HSE06 on r²SCAN+rVV10 geometries predicts that Hf0.5Zr0.5O2, polar orthorhombic Pca21 structure, O sublattice 1.56% vacant with no charge compensation (zero external stress, single Hf16Zr16O63 SQS cell, concerted ferroelectric switching by O migration across the cation layers via Pbcm) (remark: not checked against measurements) has a ferroelectric switching barrier of 173.0 meV per formula unit. r²SCAN predicts that polar orthorhombic (space group No. 29) Hf0.5Zr0.5O2 co-substituted with Y (3.12% of cation sites) and Gd (3.12% of cation sites) plus compensating O-site vacancies (1.56% of O sites) (zero external stress, single Hf15Zr15YGdO63 SQS cell, concerted ferroelectric switching by O migration across the cation layers via Pbcm) (remark: not checked against measurements) has a ferroelectric switching barrier of 155.4 meV per formula unit, an E_reversed − E_initial (dopants fixed in place) of 3.6 meV per formula unit and a c-axis spontaneous polarization, half the polarization change on switching of 67.5 μC/cm². HSE06 on r²SCAN+rVV10 geometries predicts that polar orthorhombic (Pca21) HfO2 with Sr on 3.12% of the cation sites and compensating vacancies on 1.56% of the O sites ((111) film, ε_xx = ε_yy = +3%, single SQS cell (Hf31SrO63), lowest unconstrained switching pathway found, 32 f.u. switched) (remark: not checked against measurements; the path passes a structure below both polar states) has a ferroelectric switching barrier of 23.0 meV per formula unit. GGA-PBEsol gives wurtzite AlN with Mg on 16.7% of the cation sites and Ti on 16.7% of the cation sites (stress-free, one quasi-random Al32Mg8Ti8N48 cell, lowest unconstrained path found for polarization reversal in 48 formula units) (remark: not checked against measurements) a ferroelectric switching barrier of 64.8 meV per formula unit. r²SCAN+rVV10 gives polar orthorhombic (Pca21) ZrO2 with Ga on 6.25% of the cation sites and Nb on 6.25% of the cation sites (stress-free, one quasi-random Zr28Ga2Nb2O64 cell, uniform polarization reversal with oxygen crossing the cation planes, through Pbcm) (remark: not checked against measurements) a ferroelectric switching barrier of 119.8 meV per formula unit, an E_reversed − E_initial (dopants fixed in place) of 3.7 meV per formula unit and a c-axis spontaneous polarization, half the polarization change on switching of 72.6 μC/cm². GGA-PBEsol gives wurtzite-structure Al0.83Sc0.17N with 4.17% of its cation sites occupied by Lu (zero stress, single Al38Sc8Lu2N48 SQS, lowest-energy unconstrained switching path found, 48 f.u. reversed) (remark: not checked against measurements) a ferroelectric switching barrier of 71.6 meV per formula unit. GGA-PBEsol gives polar orthorhombic (Pca21) ZrO2 with Y on 6.25% of the cation sites and compensating vacancies on 1.56% of the O sites ((111) film, ε_xx = ε_yy = -2%, single SQS cell (Zr30Y2O63), lowest unconstrained switching pathway found, 32 f.u. switched) (remark: not checked against measurements) a ferroelectric switching barrier of 22.3 meV per formula unit. HSE06 on r²SCAN+rVV10 geometries predicts that polar o-HfO2 with 6.25% of the cations replaced by Si ((001) film, ε_xx = ε_yy = -3%, single SQS cell (Hf30Si2O64), lowest unconstrained switching pathway found, 32 f.u. switched) (remark: not checked against measurements) has a ferroelectric switching barrier of 21.3 meV per formula unit. DFT-LDA predicts that polar orthorhombic (Pca21) Hf0.5Zr0.5O2 with In on 12.5% of the cation sites and compensating vacancies on 3.12% of the O sites (unstressed, one Hf14Zr14In4O62 SQS, uniform polarization inversion, polar → tetragonal → reversed polar) (remark: not checked against measurements; the tetragonal structure is distorted) has a ferroelectric switching barrier of 25.6 meV per formula unit, an E_reversed − E_initial (dopants fixed in place) of 10.1 meV per formula unit and a c-axis spontaneous polarization, half the polarization change on switching of 41.5 μC/cm². GGA-PBEsol gives polar orthorhombic (Pca21) Hf0.5Zr0.5O2 with Zn on 6.25% of the cation sites and compensating vacancies on 3.12% of the O sites (stress-free, one quasi-random Hf15Zr15Zn2O62 cell, lowest unconstrained path found for polarization reversal in 32 formula units) (remark: not checked against measurements) a ferroelectric switching barrier of 23.8 meV per formula unit. DFT-LDA gives wurtzite GaN alloyed with Li and Nb at 12.5% and 12.5% of the cation sites, respectively (zero stress, single Ga36Li6Nb6N48 SQS, lowest-energy unconstrained switching path found, 48 f.u. reversed) (remark: not checked against measurements; the saddle is unconfirmed) a ferroelectric switching barrier of 68.9 meV per formula unit. DFT-LDA gives polar orthorhombic (Pca21) ZrO2 with Ca on 3.12% of the cation sites and compensating vacancies on 1.56% of the O sites ((001) film, ε_xx = ε_yy = 0%, single SQS cell (Zr31CaO63), lowest unconstrained switching pathway found, 32 f.u. switched) (remark: not checked against measurements) a ferroelectric switching barrier of 23.2 meV per formula unit.